At the r2SCAN+rVV10 level, a Mo atom (in a molecule with no bond to the surface; bonded to 12 C) of intact adsorbed Mo(C6H6)2 on α-cristobalite SiO2(101) surface with 4.9 single silanol groups per nm² (surface coverage 0.61 nm⁻²) shows a shortest Mo–C bond of 2.27 Å, a distance from Mo to its farthest bonded C neighbor of 2.32 Å and a height h above the top non-H atom of the adsorbate-free slab of 2.6 Å.